DFT results

Within r2SCAN with semicore states, an O atom (bonded to 2 Ga and 1 Zn at 1.84 to 1.96 Å) in amorphous Ga-Zn-O with Ga:Zn = 2:1 (defect-free, melt-quenched sample 4) (remark: such values missed their lab check; a learned potential made the glass) is found to have a quadrupole coupling C_Q of ¹⁷O of 6.26 MHz.